[r²SCAN ΔSCF on r²SCAN+rVV10 geometries] bare RuAl(110), surface Ru atom (bonded to 6 Al and 4 Ru, and to Cl and Al of the adsorbate; 0.1 Å above the adsorbate-free surface's top heavy atom) beside reacted AlCl3 (split into AlCl2 (on Ru) and Cl (on Al and Ru)), coverage 1.00 per nm² (remark: its lab check passed, but had no case like this; other products may be lower): Ru 3d5/2 relative binding energy (substrate line set to zero) = 0.12 eV, Ru 3d5/2 XPS shift due to initial-state effects, measured from the substrate's own peak = 0.18 eV, relaxation contribution to the Ru 3d5/2 chemical shift with respect to the substrate peak = -0.06 eV